Computed values

With PBEsol on HSE06 bands+SOC, we obtain for holes in chalcopyrite CuAlS2 (I-42d) a drift mobility at 300 K (a) of 46 cm²/(V s) and a drift mobility at 300 K (c) of 79 cm²/(V s).
With PBEsol on HSE06 bands, we obtain for electrons in AgCd2GaSe4 (I-42m) a drift mobility at 300 K (a) of 1100 cm²/(V s) and a drift mobility at 300 K (c) of 1200 cm²/(V s).
Calculations on negative charge carriers (e⁻) in monoclinic GaAl<sub>7</sub>N<sub>8</sub> (#8) with PBEsol on HSE06 bands yield a drift mobility at 300 K of 840 cm²/(V s), a weighted mobility at 300 K of 140 cm²/(V s), a diffusion coefficient at 300 K of 22 cm²/s, a momentum relaxation time at 300 K of 150 fs, an acoustic branches share of resistance to nearest 5 percent of 45 and a conductivity mass at 300 K of 0.31 m_e.
Calculations on holes in greenockite (CdS) with PBEsol on HSE06 bands+SOC yield a drift mobility at 300 K (a) of 30 cm²/(V s) and a drift mobility at 300 K (c) of 22 cm²/(V s).
Calculations on negative charge carriers (e⁻) in orthorhombic Sn<sub>3</sub>GeO<sub>8</sub> (#71) with PBEsol on HSE06 bands yield a drift mobility at 300 K of 370 cm²/(V s), a weighted mobility at 300 K of 42 cm²/(V s), a diffusion coefficient at 300 K of 9.6 cm²/s, a momentum relaxation time at 300 K of 50 fs, an acoustic branches share of resistance to nearest 5 percent of 0.00 and a conductivity mass at 300 K of 0.24 m_e.
With PBEsol on HSE06 bands, we obtain for negative charge carriers (e⁻) in zircon (ZrSiO<sub>4</sub>) a drift mobility at 300 K (a) of 6.8 cm²/(V s) and a drift mobility at 300 K (c) of 1.8 cm²/(V s).
Calculations on negative charge carriers (e⁻) in 2H-SnS<sub>2</sub> with PBEsol on HSE06 bands (remark: The power factor isn't converged with the carriers' mesh of wavevectors) yield a drift mobility at 300 K (a) of 67 cm²/(V s) and a drift mobility at 300 K (c) of 31 cm²/(V s).
With PBEsol on HSE06 bands+SOC, we obtain for holes in cubic Al<sub>8</sub>SbAs<sub>7</sub> (#216) a drift mobility at 300 K of 230 cm²/(V s), a weighted mobility at 300 K of 160 cm²/(V s), a diffusion coefficient at 300 K of 5.9 cm²/s, a momentum relaxation time at 300 K of 67 fs, an acoustic branches share of resistance to nearest 5 percent of 20 and a conductivity mass at 300 K of 0.51 m_e.